When an isolated neutral Cr–Ni atom pair (lowest state found, impact parameter b = 0, vs. E_cm) is calculated with scalar-relativistic LDA (remark: not checked against measurements), the distance of closest approach (at 1000 eV) is 0.515 Å and the distance of closest approach (at 3000 eV) is 0.359 Å.
We ran PBE0-D3(BJ)//ωB97X-D3(BJ) on gaseous Ni(CO)3(NMe3) (name: tricarbonyl(trimethylamine)nickel) (remark: not checked against measurements) and found that its adiabatic electron affinity (the anion is in loosely held pieces) is 0.68 eV and its anion vertical detachment energy (the anion is in loosely held pieces) is 1.41 eV.
We ran optB88-vdW//rev-vdW-DF2 on the reaction CH2CH2I* → CH2CHI* + H* on Ir(111) (remark: not checked against measurements) and found that its reaction energy (each species adsorbed separately) is 0.13 eV.
We ran HSE06-D3(BJ)//r2SCAN+rVV10 on the reaction Si-H* + MoO2Cl2 → Si-(MoO2Cl2·H)* on Si(100)(2×1) saturated with one OH/H pair per dimer (all OH on one side of the row) (1.18 nm² periodic slab model) (remark: r2SCAN+rVV10 missed its lab check on barriers) and found that its activation barrier (from the adsorbed state) is 1.10 eV and its transition-state energy (relative to the separated reactants) is 0.06 eV.